compound; case; theory; remark; energy per atom above the bulk-metal reference [eV]; binding energy per atom relative to free atoms (positive = bound) [eV]; E_2 + E_2 − E_N (adsorbed clusters, N the total number of atoms) [eV]
Zn_n cluster (n = 4) adsorbed on a 1T-phase SnS₂ monolayer; most stable configuration found, no reaction with the surface; rev-vdW-DF2; "the same calculation in r2SCAN+rVV10 missed its lab check; the flat form isn't level"; 0.45; 0.65; 0.13